When a Hf–vacancy defect pair (Hf_Al–V_N) in w-AlN (net charge 0, S = 1 spin state, roughly Cs-symmetric) is calculated with hybrid DFT (HSE06), the total spin population on the Al atoms is 0.84 electrons, the total spin population on the Hf atoms is 0.68 electrons and the total spin population on the N atoms is 0.47 electrons. We ran PBEsol on HSE06 geometries on Y on Al's site next to Y on Al's site in alpha-Al2O3 (R-3c) (charge +2, spin 1, about C1 symmetry) and found that its total spin population on the Al atoms is -0.02 electrons, its total spin population on the O atoms is 2.00 electrons and its total spin population on the Y atoms is 0.02 electrons.